Computed values

zincblende SnS by DFT (PBE) -> energy relative to the Pnma structure 279.0 meV/atom
bronze-phase TiO2 by r2SCAN+rVV10 (remark: doubtful: it includes the strain energy of another functional's geometry) -> energy relative to the Pnma structure -106.7 meV/atom
BaCO3 (C2/m) by PBE+D4 (remark: doubtful: it includes the strain energy of another functional's geometry) -> energy relative to the Pnma structure 32.31 meV/atom
rock-salt HgO (Fm-3m) by DFT (LDA) (remark: doubtful: it includes the strain energy of another functional's geometry) -> energy relative to the Pnma structure 124.3 meV/atom
PtSi (Fm-3m) by DFT (PBEsol) (remark: doubtful: it includes the strain energy of another functional's geometry) -> energy relative to the Pnma structure 372.8 meV/atom
CsPbBr3 (Amm2) by DFT (PBE) (remark: doubtful: it includes the strain energy of another functional's geometry) -> energy relative to the Pnma structure 4.95 meV/atom
CaF2 (P4/mmm) by DFT (PBEsol) -> energy relative to the Pnma structure 198.0 meV/atom
CrP (P-6m2) by MACE-MPA-0 (machine-learned potential) -> energy relative to the Pnma structure 114.6 meV/atom